First-principles data

## GaAs (gallium monoarsenide), As-on-Ga antisite complexed with a Te atom occupying an As lattice site, most favourable atomic arrangement for each defect charge
DD-r2SCAN results
charge-state +1 relaxation volume, Fermi level pinned to the valence band edge: 16.6 Å³
relaxation volume (charge state +1, electron reservoir at the CBM): 34.8 Å³
linear strain dependence of the formation energy under in-plane biaxial tension on (001), defect charge +1, Fermi level pinned at the valence band edge: -89 meV/%
strain sensitivity of the defect formation energy under [110] uniaxial tensile stress, signed minimum over orientations (q = +1, Fermi level at VBM): -60 meV/%
max ∂E_form/∂ε for [110] uniaxial stress, tension positive, maximum taken over orientations, charge state q = +1, ε_F = VBM: -28 meV/%

## heavily manganese-doped SiGe (F-43m, 1.5×10²¹ dopant atoms/cm³ on 6.25% of the germanium sites), chemically ordered alloy, periodic neutral impurities, r2SCAN lattice of the undoped host, spin-orbit coupling neglected
DFT-r2SCAN results
remark: not checked against measurements; its carriers are neither clearly free nor bound
energy of the L valley above the CBM (undoped): 0.421 eV

## clean rutile SnO2(110) surface after O → 2 F exchange at 1.6 O sites per nm², reaction O(surface) + 2 HF(g) → 2 F(surface) + H2O(g), 1.29 nm² supercell
RPBE//r2SCAN+rVV10 results
remark: not checked against measurements; sensitive to the slab's thickness
mean ΔE_rxn from zero up to this coverage: -1.55 eV
avg. reaction energy, initial coverage 0.8 nm⁻², final coverage as stated: -1.58 eV

## initially bare Ru(10-10), after adsorbing 8.7 F per nm², reaction F(g) → F(surface), 0.92 nm² cell
r2SCAN+rVV10 results
remark: this method missed its lab check; its electronic state is in doubt; r2SCAN+rVV10's magnetism here may be an artefact
mean ΔE_rxn from zero up to this coverage: -4.26 eV

## Si2Cl6 adsorbed on Si-terminated TaSi2(10-12) precovered with 6.5 Br per nm², 1.53 nm² cell
rev-vdW-DF2 results
longest chlorine-silicon bond length in the adsorbate: 2.05 angstrom
Si–Si bond length in the adsorbate: 2.37 angstrom

## InP (indium monophosphide), Cl atom occupying a P lattice site, charge state 0, off-center Cl resembling a vacancy-interstitial pair, defect density 1e20 cm⁻³
PBEsol (partly with r2SCAN force constants) + T-matrix and Boltzmann transport results
remark: the same calculation in r2SCAN missed its lab check; rough, as an atom is too loosely held to be harmonic
average phonon-defect scattering rate at 0.5 THz due to the mass difference only: 9e-05 ns⁻¹
average phonon-defect scattering rate at 1 THz due to the mass difference only: 0.0020 ns⁻¹
average phonon-defect scattering rate at 1.5 THz due to the mass difference only: 0.023 ns⁻¹
average phonon-defect scattering rate at 2 THz due to the mass difference only: 0.070 ns⁻¹
average phonon-defect scattering rate at 3 THz due to the mass difference only: 0.0085 ns⁻¹

## an O vacancy with added H near the interface of amorphous SiO2 on β-Ga2O3(-201), 1.0 Å into the β-Ga2O3 from interface 1
HISS results
remark: one site in one model; a metastable level in HSE06; the passivant doesn't stay bonded at the defect; the defect moves or rebonds away from this site; its depth differs with its charge; the same calculation in HSE06 missed its lab check
thermodynamic transition level ε(+2/+1) relative to the β-Ga2O3 VBM: 2.87 eV

## amorphous InGaZnO4 surface carrying 6.9 × 10¹⁴ OH/cm², band of the symmetric Si-O stretch of O bonded to Ga and Si (mixed with the Ga-O stretch of O bonded to Ga and Si; one mode per cell) at the reacting site after the step O-H* + O-SiH2(NHtBu)* → (O)2SiH2* + tBuNH2 (earlier: SiH2(NHtBu)2 binds at O-H and loses NHtBu as tBuNH2), 1.2 nm² surface cell
DFT-PBEsol results
remark: not checked against measurements; one small patch, and a learned potential made the glass; the product may have lower forms; rough, from few k-points
IR intensity per cell summed over both in-plane directions: 21 km/mol

## Ir(111) (clean), band of the antisymmetric Mo-Cl stretch of Cl bonded to Ir and Mo (one mode per cell) at the reacting site after the step MoOCl4 → MoOCl3* + Cl*, 1.0 nm² surface cell
rev-vdW-DF2 results
remark: not checked against measurements; the product may have lower forms
per-cell infrared absorption intensity for light polarized normal to the surface: 0.0 km/mol

## diffusion of the O interstitial or interstitialcy along the (10-12) twin boundary in WC-type TaN
DFT-PBEsol results
remark: not checked against measurements
energy barrier to migration along [1-210]: 1.39 eV
energy barrier to migration along [10-1-1]: 3.98 eV
lowest-direction migration energy relative to bulk: -2.20 eV
migration barrier in the easiest direction minus the bulk's, plus the segregation energy: -5.58 eV

## Mn at the Σ7 (321)[-111] symmetric tilt grain boundary in bcc Mo, substituting for Mo, 2.69 solute atoms per nm²
LDA + Landauer transport results
remark: the same calculation in r2SCAN missed its lab check on pure metals' clean boundaries; the solute changed the boundary's structure; the functionals differ widely on the added resistance; what a magnetic solute adds depends strongly on the functional; the functionals differ on the solute's moment; may not be converged; its magnetic state is unsure
solute-induced increase in specific grain boundary resistance: 0.013 fΩ m²
RA: 0.741 fΩ m²
mean reflection coefficient for electrons: 48.1 %
conductance per area from the Landauer formula: 0.6485 ×10¹⁵ S/m²

## In-Ga-Zn oxide (amorphous, 3:1:1 metal atomic ratio), O atom (neighbours Ga at 1.88 Å (which has 5 O), Zn at 1.95 Å (4 O), In at 2.11 Å (6 O); 2.21 Å from the defect) at an O vacancy (charge +2; the missing O was bonded to 1 In and 2 Ga; nearest metals Ga at 2.1 Å, Ga at 2.2 Å, In at 2.8 Å, In at 3.4 Å and In at 3.5 Å)
r2SCAN ΔSCF results
remark: not checked against measurements; a learned potential made the glass; without the cell's charged background, about 0.2 eV higher per unit of positive charge
XPS chemical shift ΔE_b of the O 1s level relative to its mean in the defect-free film: -0.11 eV

## prereaction complex for the ligand exchange InCl3(g) + SiH(CH3)3(g) → InHCl2(g) + SiCl(CH3)3(g), calculated as a singlet
PBE0-D3(BJ)//ωB97X-D3(BJ) results
remark: not checked against measurements
H_rel (298 K, separated reactants as zero): -55.7 kJ mol⁻¹

## tetragonal SrTiO3(001) (SrO termination), clean at the outset, carrying 9.9 adsorbed HF per nm², 1.21 nm² supercell
HSE06//r2SCAN+rVV10 results
remark: a rebuilt layer, which a real surface needn't reach
E_v of the slab's upper half relative to E_vac: -6.96 eV
E_LUMO − E_vac for the upper half of the slab: -3.39 eV

## Al(CH3)2Cl* → Al(CH3)2* + Cl* step on a NiAl(110) slab with Al/Ni termination and 3.0 Me-amd per nm² already adsorbed, 1.64 nm² cell, Me-amd: N,N'-dimethylacetamidinate
harmonic transition-state theory on optB88-vdW//rev-vdW-DF2 results
remark: the same calculation in rev-vdW-DF2 missed its lab check on clean surfaces' barriers; may be too fast, as any rise to the separated fragments isn't counted
log10 of the rate constant of the forward reaction in s⁻¹ at 200 °C: -2.1
log10 of the rate constant of the forward reaction in s⁻¹ at 300 °C: 0.0
log10 of the rate constant of the forward reaction in s⁻¹ at 400 °C: 1.5
log10 γ (reaction probability per gas-phase collision with the surface, no blocking by the layer, 300 °C): -11.8

## amorphous gallium-zinc oxide (1:5 Ga:Zn), Zn atom (bonded to 4 O; 2.71 Å from the defect) (the lower in coupling of 2 such) at an O vacancy (charge +2; the missing O was bonded to 1 Ga and 2 Zn; nearest metals Ga at 2.4 Å, Zn at 2.7 Å, Zn at 2.7 Å, Zn at 2.7 Å and Zn at 2.8 Å)
HSE06 on r2SCAN geometries results
remark: such values missed their lab check; a learned potential made the glass; the sign means little, as η is near 1
⁶⁷Zn quadrupole coupling constant (C_Q): 21.6 MHz